DFT results

Ga8O5(BO4)(BO3)3 (Cm) by r2SCAN -> average partial charge on gallium by Bader partitioning 2.03 e, average partial charge on boron by Bader partitioning 2.43 e, average partial charge on oxygen by Bader partitioning -1.44 e
CsPbMgCl6 (P312) by r2SCAN+rVV10 -> computed minimum direct energy gap 0.41 eV, computed E_gap with SO coupling 0.25 eV